## Y$_3$GaO$_6$ (space group Cmc2$_1$)
r²SCAN results
strongest infrared line: 325 cm-1
strongest infrared line's intensity: 1480 km/mol
total infrared intensity: 7609 km/mol
highest polar longitudinal frequency: 693 cm-1

## MnSnRuO$_6$ (space group P4$_2$nm)
PBEsol+U results
strongest infrared line: 523 cm-1
strongest infrared line's intensity: 2877 km/mol
total infrared intensity: 9814 km/mol
highest polar longitudinal frequency: 731 cm-1

## TiGe$_2$O$_6$ (space group C2/c)
r²SCAN results
strongest infrared line: 671 cm-1
strongest infrared line's intensity: 1770 km/mol
total infrared intensity: 9156 km/mol
highest polar longitudinal frequency: 995 cm-1

## Ba3(PO4)2 (space group R-3m)
r²SCAN results
strongest infrared line: 987 cm-1
strongest infrared line's intensity: 3588 km/mol
total infrared intensity: 8253 km/mol
highest polar longitudinal frequency: 1113 cm-1

## apatite-type NaSr$_3$Gd(PO$_4$)$_3$F
r2SCAN and HSE06 results
strongest infrared line: 1037 cm-1
strongest infrared line's intensity: 2525 km/mol
total infrared intensity: 11868 km/mol
highest polar longitudinal frequency: 1136 cm-1

## Mg$_2$P$_2$Se$_6$ (space group C2/m)
r2SCAN+rVV10 and r2SCAN results
strongest infrared line: 216 cm-1
strongest infrared line's intensity: 658 km/mol
total infrared intensity: 2364 km/mol
highest polar longitudinal frequency: 459 cm-1

## Ba$_2$Hf$_7$O$_{16}$ (space group R$\bar{3}$)
r²SCAN results
strongest infrared line: 295 cm-1
strongest infrared line's intensity: 6579 km/mol
total infrared intensity: 25617 km/mol
highest polar longitudinal frequency: 709 cm-1

## CsCoF$_3$ (space group C2/m)
r2SCAN+U and HSE06 results
strongest infrared line: 312 cm-1
strongest infrared line's intensity: 201 km/mol
total infrared intensity: 963 km/mol
highest polar longitudinal frequency: 474 cm-1

## yttrium oxyorthogermanate (space group Pnma)
r²SCAN results
strongest infrared line: 330 cm-1
strongest infrared line's intensity: 1558 km/mol
total infrared intensity: 6242 km/mol
highest polar longitudinal frequency: 839 cm-1

## magnesium cyanamide (space group P6$_3$/mmc)
r²SCAN results
strongest infrared line: 2139 cm-1
strongest infrared line's intensity: 2357 km/mol
total infrared intensity: 3779 km/mol
highest polar longitudinal frequency: 2284 cm-1

## La$_2$InAlO$_6$ (space group P2$_1$/c)
r²SCAN results
strongest infrared line: 430 cm-1
strongest infrared line's intensity: 995 km/mol
total infrared intensity: 8875 km/mol
highest polar longitudinal frequency: 671 cm-1

## cubic yttrium oxyfluoride (space group F$\bar{4}$3m)
r²SCAN results
strongest infrared line: 268 cm-1
strongest infrared line's intensity: 1620 km/mol
total infrared intensity: 1770 km/mol
highest polar longitudinal frequency: 564 cm-1